Calculated properties

When MgZnS2 [Cm, no. 8] is calculated with PBE (remark: doubtful: it includes the strain energy of another functional's geometry), the ΔE_mix vs. P63mc ZnS and P63mc MgS is 6.730 meV per atom. We ran MACE-MPA-0 (machine-learned potential) on Mg7ZnS8 [P3m1, no. 156] and found that its ΔE_mix vs. P63mc ZnS and P63mc MgS is 3.857 meV per atom.